DFT results

Within transition-state theory on ωB97M-V//r2SCAN+rVV10, tricarbonyl(trimethylenemethane)ruthenium adsorbed on a full inhibitor layer of 2,2,6,6-tetramethyl-3,5-heptanedione (enol) (bound by Hthd + NH2* → C11H19O2* + NH3; 1.7 per nm²), less one molecule per cell, on amorphous Si3N4 with 4.3 NH2 and 4.3 NH per nm² (1.16 nm² cell, gas at 10 Pa) (remark: not checked against measurements; one patch of a glass that a learned potential made; the reference layer relaxed to a lower form; the slab has a lower form; with estimated vibrations) is found to have a log₁₀ of the equilibrium fractional surface coverage of the undissociated molecule at 250 °C, reactions excluded of -5.9.
Trimethylaluminium adsorbed on amorphous HfO₂ surface with an OH density of 6.7 nm⁻² (1.19 nm² supercell, gas pressure 10 Pa) was studied in transition-state theory on r2SCAN+rVV10 (remark: not checked against measurements; one patch of a glass that a learned potential made), where its log₁₀ of the equilibrium fractional surface coverage of the undissociated molecule at 250 °C, reactions excluded equals -0.1.